DFT results

[DD-r²SCAN] bixbyite In2O3 (Ia-3), Mo–vacancy complex (MoIn–VIn), on the In site with 6 O neighbours at a mean 2.19 Å and the In site with 6 O neighbours at a mean 2.19 Å, net spin 1 μB at charge +3 and 0 μB at charge +2 (remark: one charge is never the lowest (negative U); such values missed their lab check): vertical emission energy for radiative capture of an electron by the defect in charge state +3 = 0.13 eV, vertical photoionization energy for electron emission from charge state +2 = 3.15 eV
[r²SCAN+rVV10] a single H adatom on Al(110): shortest distance to an Al atom at the transition state of the lowest-barrier hop = 1.72 angstrom, height h at the TS of the most favorable hop, above the top atom of the clean surface = 1.33 angstrom, Bader charge at the saddle point of the lowest-barrier hop = -0.85 e, Hirshfeld spin moment (absolute value) of the diffusing adatom at the top of the lowest hopping barrier = 0.00 μ_B
[RPBE//rev-vdW-DF2] reaction Al(CH3)3* → Al(CH3)2* + CH3* on Al-terminated θ-CuAl2(001) precovered with 3.8 (Cp) per nm², 1.83 nm² cell (remark: the surface itself rearranges; the barrier may be far too high, as the path may not begin at the reactant's lowest pose; the layer rearranges into a higher form than its reference, and a lower one may exist; the search may have missed a lower arrangement of the layer): forward activation barrier from the adsorbed reactant = 2.23 eV
[DFT-HSE06] monoclinic ZrO2 (P21/c), Ga–vacancy complex (GaZr–VO), charge +2, spin 1/2, on the O site with 3 Zr at a mean 2.09 Å, about C1 symmetry, nucleus: Zr with 7 O at 2.04 to 2.28 Å, 4.7 Å from the atom with the most spin (remark: the isotropic part lacks core polarization): ⁹¹Zr anisotropic hyperfine coupling constant b (A∥ = a + 2b) = -1.29 MHz
[HSE06-D3(BJ)//r²SCAN+rVV10] Si(100)-(2×1):H with one H per dimer atom, etch step (*Si)2(*SiH)SiBr + Br2(g) → (*Si)(*SiH)SiBr2 + *SiBr (Br2 breaking the Si-Si back bond), 1.18 nm² cell (remark: not checked against measurements): binding energy of the reactant to the surface (negative if bound) = -0.44 eV, product energy minus the sum of the isolated reactant energies = -0.92 eV
[RPBE//rev-vdW-DF2] reaction Pt(MeCp)(CH3)3(g) + 26 O3(g) → Pt(s) + 9 CO2(g) + 26 O2(g) + 8 H2O(g) (remark: this method missed its lab check, putting depositions too far uphill): reaction energy without zero-point or thermal corrections = -92.43 eV, Gibbs reaction energy at 200 °C, all gases at 1 bar each = -102.75 eV, Gibbs reaction energy at 300 °C, all gases at 1 bar each = -105.00 eV, Gibbs reaction energy at 400 °C, all gases at 1 bar each = -107.20 eV
[BEEF-vdW on rescaled rev-vdW-DF2 geometries] inward diffusive transport of P at the mixed Si–Ti termination of TiSi(210), axes b < c < a, 1.0 P atoms/nm², from its most stable site on the surface to that up to 2.15 Å deep (remark: not checked against measurements; a lower route may have been missed; the saddle leads to a state with a displaced host atom): Ea (overall, without ZPE) = 2.98 eV
[harmonic transition-state theory on RPBE//rev-vdW-DF2] reaction Ru(CH3)Cp(CO)2* → Ru(cyclo[CCHCHCHCH])(CH3)(CO)2* + H* on Ru(0001) precovered with 6.3 CH3 per nm², 1.59 nm² cell (remark: the layer rearranges into a higher form than its reference, and a lower one may exist; the search may have missed a lower arrangement of the layer; may be too fast, as any rise to the separated fragments isn't counted; the reactant is unbound in this method, so this means little): log10(kf/s⁻¹) at 200 °C = 6.4, log10(kf/s⁻¹) at 300 °C = 7.6, log10(kf/s⁻¹) at 400 °C = 8.4
[transition-state theory on HSE06-D3(BJ)//r²SCAN+rVV10] low-cristobalite SiO2(101) carrying 4.9 single (Q³) SiOH groups per 100 Å², reaction O-H* + SiHMe3 → O-SiMe3* + H2 (first ligand exchange), 1.63 nm² cell (remark: r2SCAN+rVV10 missed its lab check on barriers): log10 of the rate constant (s⁻¹) for reaction from the adsorbed state at 300 °C = -2.6, log10 of the rate constant (s⁻¹) for reaction from the adsorbed state at 400 °C = -0.4
[harmonic transition-state theory on optB88-vdW//rev-vdW-DF2] elementary step H2O* → OH* + H* on CO-covered Mo(110) with 12.5 preadsorbed CO per nm², 1.12 nm² cell (remark: the same calculation in rev-vdW-DF2 missed its lab check on clean surfaces' barriers; any barrier to entering the layer is left out): common logarithm of the reaction probability per surface collision from the gas phase at 300 °C, layer blocking not included = -6.0
[PBEsol on HSE06 geometries] ferroelectric orthorhombic HfO2, Al–vacancy complex (AlHf–VO), charge 0, spin 1/2, on the O site with 4 Hf at a mean 2.18 Å, about C1 symmetry, nucleus: O with 4 Hf at 2.12 to 2.22 Å, 2.21 Å from the atom with the most spin (remark: the electron may be partly the host's own): a_iso(¹⁷O) = -11.3 MHz, anisotropic ¹⁷O hyperfine coupling constant b (A∥ = a + 2b) = -3.42 MHz, e²qQ/h for ¹⁷O = -1.35 MHz, site spin magnetisation (Voronoi-cell integration) = 0.057 electrons
[rev-vdW-DF2 on r²SCAN+rVV10 geometries] one S atom on free-standing monolayer 1H-WS2 with two S vacancies, one in each face and as close as they can be (remark: barely checked against measurements): adsorption energy at the most favorable site (isolated-atom reference, positive if exothermic) = 5.96 eV, deepest-site energy with respect to the adsorbed atom on the undefected layer = -3.98 eV